compound & space group & system & theory & remark & Λph at 50% cumulative κph [nm] \\
\hline
monoclinic zirconia & P2_1/c & nitrogen substitutional on oxygen (N(O)), threefold O site, charge -1, no free-carrier scattering, 1e20 defects/cm³, 300 K, relaxation-time approximation & HSE06 (partly with r²SCAN force constants) + T-matrix and Boltzmann transport & the same calculation in r2SCAN missed its lab check on dopants that give free carriers; the defect's scattering is probably a little low; the host's anharmonic force constants fit less well than usual & 27 \\
indium gallium zinc oxide & R3m & sodium substitutional on gallium (Na(Ga)), ordered model, charge -2, no free-carrier scattering, 1e20 defects/cm³, 300 K, relaxation-time approximation & HSE06 (partly with r²SCAN force constants) + T-matrix and Boltzmann transport & the same calculation in r2SCAN missed its lab check on dopants that give free carriers; the defect's scattering is probably a little low; the real, disordered material conducts heat much less well & 180 \\